Calculated properties

formula; space group; functional; mean radius of the first coordination shell around the niobium site [angstrom]
lead niobium tin oxide (Pb₃Nb₂SnO₉); Pm; r2SCAN; 2.018